hexagonal Ti$_3$Ru$_3$BP$_2$ (P$\bar{6}$2m) by PET-OMat-S (machine-learned potential) => formation enthalpy -0.9 eV/atom
Lu3C2 (P-3m1) by r2SCAN => formation enthalpy -0.6 eV/atom
CsRbK2BeAs2 (R3m) by LDA+SOC => formation enthalpy -0.4 eV/atom
tetragonal barium triselenide (BaSe$_3$) (P$\bar{4}$2$_1$m) by rev-vdW-DF2 => formation enthalpy -1.1 eV/atom
tetragonal ordered Rh$_2$NiAl$_{0.5}$In$_{2.5}$ (I4/mmm) by PBEsol => formation enthalpy -0.4 eV/atom
CaMg3La2 (P4/mmm) by r2SCAN+SOC => formation enthalpy -0.1 eV/atom
monoclinic Rb$_2$NaInI$_4$ (P2/m) by LDA => formation enthalpy -1.4 eV/atom
CdHg3S3Se (R3m) by SOGGA => formation enthalpy -0.3 eV/atom
tetragonal KCdI$_2$Br (P4/mmm) by rSCAN => formation enthalpy -1.2 eV/atom
MoW2Co (Ama2) by LDA (remark: doubtful) => formation enthalpy 0.1 eV/atom
monoclinic AgInSeS (Pm) by HSE06 => formation enthalpy -0.5 eV/atom
cubic HfCuSn (F$\bar{4}$3m) by HSE06 => formation enthalpy -0.2 eV/atom
Cs2Zn2SnTe4 (C2/m) by PBEsol => formation enthalpy -0.6 eV/atom
La4Hg3Ga (R-3m) by optB88-vdW (remark: doubtful: it includes the strain energy of another functional's geometry) => formation enthalpy -0.5 eV/atom
cubic BaLu$_2$O$_4$ (Fd$\bar{3}$m) by HSE06 => formation enthalpy -3.4 eV/atom
CsRbS2 (Imm2) by LDA => formation enthalpy -1.1 eV/atom